First-principles data

Q: What does HSE06-D3(BJ)//r2SCAN+rVV10 give for the reaction [C6H5N]H* + MoCl5 → [C6H5N]MoCl4* + HCl at a full inhibitor layer of aniline (bound by aniline + OH* → C6H6N* + H2O; 3.6 per nm²) on native oxide of Co metal (wurtzite CoO(0001) model, 5.7 bridging OH groups per nm²) (1.40 nm² supercell) (remark: not checked against measurements; from a constrained structure, not a true saddle; its electronic state is in doubt)?
A: The transition-state energy relative to the separated reactants is -1.01 eV.

Task: estimate the r2SCAN+rVV10 result for the reaction Ru(tmm)(CO)3 → Ru(tmm)(CO)2* + CO (Ru(tmm)(CO)3 = tricarbonyl(trimethylenemethane)ruthenium) at a full inhibitor layer of butylphosphonic acid (bound by BuPO3H2 + H* → PC4H10O3* + H2; 5.1 per nm²), less one molecule per cell, on Si(100)-(2×1), with one H on each dimer atom (1.18 nm² cell) (remark: not checked against measurements; from a constrained structure, not a true saddle).
Answer: transition-state energy relative to the separated reactants 5.53 eV, barrier height measured from the adsorbed state 6.15 eV and ΔE‡ shift of the TS level by the inhibitor (inhibited − uninhibited, best site on each) 4.19 eV

Task: estimate the optB88-vdW//r2SCAN+rVV10 result for the reaction [C4H12NSi]* + Ru(tmm)(CO)3 → [C4H12NSi]Ru(tmm)(CO)2* + CO (Ru(tmm)(CO)3 = tricarbonyl(trimethylenemethane)ruthenium) at a full inhibitor layer of bis(dimethylamino)dimethylsilane (bound by SiMe2(NMe2)2 + H* → SiC4H12N* + C2H7N; 2.0 per nm²), less one molecule per cell, on amorphous TiO₂ surface bearing 4.1 OH groups per nm² (1.46 nm² supercell) (remark: not checked against measurements; an unconfirmed saddle; one patch of a glass that a learned potential made).
Answer: transition-state energy relative to the separated reactants 1.25 eV and barrier height measured from the adsorbed state 2.19 eV

Q: What does r2SCAN+rVV10 give for the reaction [C4H10O3P]* + MoO2Cl2 → Cl* + [C4H10O3P]MoO2Cl* at a full inhibitor layer of butylphosphonic acid (bound by BuPO3H2 → PC4H10O3* + ½ H2; 5.4 per nm²), less one molecule per cell, on bare Cu(111) (1.48 nm² cell) (remark: not checked against measurements; the reference layer relaxed to a lower form; the top may be a constrained point on the way into the layer)?
A: The transition-state energy relative to the separated reactants is -0.14 eV.

Q: What does r2SCAN+rVV10 give for the reaction Ru(tmm)(CO)3 → C7H5O3Ru* + H* (by C-H scission; Ru(tmm)(CO)3 = tricarbonyl(trimethylenemethane)ruthenium) on disordered RuO₂ layer on Ru(0001), with 3.8 OH per nm² (a model of ruthenium's native oxide) (1.57 nm² supercell) (remark: this method missed its lab check on barriers; one patch of a glass that a learned potential made)?
A: The transition-state energy relative to the separated reactants is 0.30 eV.

Task: estimate the ωB97M-V//r2SCAN+rVV10 result for the reaction Ru(dmbd)(CO)3 → Ru(dmbd)(CO)2* + CO (Ru(dmbd)(CO)3 = tricarbonyl(2,3-dimethylbutadiene)ruthenium) at a full inhibitor layer of acetic acid (bound by AcOH + NH2* → C2H3O2* + NH3; 4.3 per nm²) on amorphous Si3N4 with 4.3 NH2 and 4.3 NH per nm² (1.16 nm² cell) (remark: not checked against measurements; a spectator ligand has slipped on or left its metal; its edge-sharing tetrahedra may be unusually reactive; one patch of a glass that a learned potential made; the slab has a lower form).
Answer: transition-state energy relative to the separated reactants 1.79 eV, barrier height measured from the adsorbed state 2.59 eV, ΔE‡ shift of the TS level by the inhibitor (inhibited − uninhibited, best site on each) 0.55 eV and ΔE_r for forming the adsorbed products from the non-interacting reactants 1.59 eV

Task: estimate the rev-vdW-DF2//r2SCAN+rVV10 result for the reaction HfCl4 → HfCl3* + Cl* at a full inhibitor layer of butanethiol (bound by BuSH → C4H9S* + H*; 4.4 per nm²), less one molecule per cell, on unpassivated (010)-oriented NiSi (Pnma axes, with b the smallest lattice constant) (1.13 nm² supercell) (remark: not checked against measurements; a higher saddle may lie on the way; other bonds change too; the reference layer relaxed to a lower form; the slab has a lower form).
Answer: transition-state energy relative to the separated reactants -0.28 eV, barrier height measured from the adsorbed state 0.87 eV and ΔE‡ shift of the TS level by the inhibitor (inhibited − uninhibited, best site on each) 1.03 eV

Q: What does rev-vdW-DF2//r2SCAN+rVV10 give for the reaction Mo(PhEt)2 → Mo(PhEt)* + PhEt* (Mo(PhEt)2 = bis(ethylbenzene)molybdenum) at a full inhibitor layer of acetylacetone (enol) (bound by Hacac → C5H7O2* + ½ H2; 3.3 per nm²), less one molecule per cell, on bare Mo(110) (1.54 nm² cell) (remark: not checked against measurements; from a constrained structure, not a true saddle; the top may be a constrained point on the way into the layer)?
A: The transition-state energy relative to the separated reactants is 2.49 eV and the ΔE‡ shift of the TS level by the inhibitor (inhibited − uninhibited, best site on each) is 5.39 eV.

Task: estimate the r2SCAN+rVV10 result for the reaction O-H* + Ru(PhEt)(Et-chd) → O-Ru(Et-chd)(PhEt·H)* (Ru(PhEt)(Et-chd) = (1-ethyl-1,4-cyclohexadiene)(ethylbenzene)ruthenium) on native copper oxide modeled as Cu₂O(100) with 5.6 bridging OH nm⁻² (1.43 nm² supercell) (remark: this method missed its lab check on barriers; a lower path may exist).
Answer: transition-state energy relative to the separated reactants 0.42 eV

Task: estimate the ωB97M-V//r2SCAN+rVV10 result for the reaction NH3(g) → NH2* + H* (dissociative adsorption) at two neighbouring atoms of a step's edge (bare Si and bare Si) on H-precovered 4H-SiC(000-1) surface with bilayer steps, bare only where the reaction needs open sites (2.62 nm² surface cell) (remark: r2SCAN+rVV10 missed its lab check on barriers; a spin crossing wasn't calculated; a structure isn't fully relaxed; its electronic state is in doubt).
Answer: transition-state energy relative to the separated reactants -1.47 eV

Task: estimate the r2SCAN on r2SCAN+rVV10 geometries result for the reaction B-O + H2O → B-OH + H-O of one molecule with one B-O bond in BPSG (Si₂₈B₆P₄O₇₅ model, Si:B:P = 14:3:2) (single site picked for low TS energy, d(B–O) = 1.36 Å, attacked B coordination 3 O, leaving O coordination 1 B + 1 Si, ∠B–O–Si = 160°) (remark: barely checked against measurements; the glass is a bond-switching model; probably about 0.2 eV too low, to judge by coupled cluster on molecules).
Answer: transition-state energy relative to the gas-phase molecule and pristine glass 0.46 eV and barrier to reaction from the molecule's energetically most favourable state beside the bond 0.83 eV

Q: What does r2SCAN+rVV10 give for the reaction O-H* + HfCl4 → O-HfCl3* + HCl at a full inhibitor layer of butylamine (bound by BuNH2 + OH* → C4H10N* + H2O; 4.2 per nm²) on amorphous HfO₂ surface bearing 6.7 OH groups per nm² (1.19 nm² supercell) (remark: not checked against measurements; from a constrained structure, not a true saddle; one patch of a glass that a learned potential made; the top may be a constrained point on the way into the layer)?
A: The transition-state energy relative to the separated reactants is -0.31 eV and the ΔE‡ shift of the TS level by the inhibitor (inhibited − uninhibited, best site on each) is 1.33 eV.

Task: estimate the optB88-vdW//r2SCAN+rVV10 result for the reaction O-[C2H6ClSi]* + MoO2Cl2 → O-MoOCl2(O[C2H6ClSi])* at a full inhibitor layer of dichlorodimethylsilane (bound by SiMe2Cl2 + H* → SiC2H6Cl* + HCl; 3.6 per nm²), less one molecule per cell, on amorphous Al₂O₃ surface bearing 7.2 OH groups per nm² (1.11 nm² supercell) (remark: not checked against measurements; one patch of a glass that a learned potential made; the slab has a lower form).
Answer: transition-state energy relative to the separated reactants 0.14 eV, barrier height measured from the adsorbed state 0.94 eV and ΔE_r for forming the adsorbed products from the non-interacting reactants -1.16 eV

Q: What does optB88-vdW//r2SCAN+rVV10 give for the reaction [I]* + HfCp(NMe2)3 → NMe2* + [I]Hf(C5H5)(NMe2)2 (HfCp(NMe2)3 = (cyclopentadienyl)tris(dimethylamido)hafnium) at a full inhibitor layer of iodoethane (bound by EtI → C2H4* + I* + ½ H2; 2.5 per nm²) on bare Ru(0001) slab (1.57 nm² supercell) (remark: not checked against measurements; from a constrained structure, not a true saddle)?
A: The transition-state energy relative to the separated reactants is 1.37 eV and the barrier height measured from the adsorbed state is 2.37 eV.

Q: What does rev-vdW-DF2//r2SCAN+rVV10 give for the reaction O-H* + Hf(MeCp)2Me2 → O-Hf(MeCp)2Me* + CH4 (Hf(MeCp)2Me2 = dimethylbis(methylcyclopentadienyl)hafnium) at a full inhibitor layer of acetic acid (bound by AcOH + OH* → C2H3O2* + H2O; 3.4 per nm²), less one molecule per cell, on amorphous SiO₂ surface bearing 4.1 OH groups per nm² (1.45 nm² supercell) (remark: not checked against measurements; an unconfirmed saddle; one patch of a glass that a learned potential made; the slab has a lower form)?
A: The transition-state energy relative to the separated reactants is 0.01 eV, the barrier height measured from the adsorbed state is 0.72 eV and the ΔE‡ shift of the TS level by the inhibitor (inhibited − uninhibited, best site on each) is 0.46 eV.

Q: What does r2SCAN+rVV10 give for the reaction [C6H13S]* + MoCl5 → Cl* + [C6H13S]MoCl4 at a full inhibitor layer of hexanethiol (bound by HexSH → C6H13S* + ½ H2; 6.1 per nm²) on bare W(110) slab (1.48 nm² supercell) (remark: not checked against measurements; the top may be a constrained point on the way into the layer)?
A: The transition-state energy relative to the separated reactants is 2.22 eV.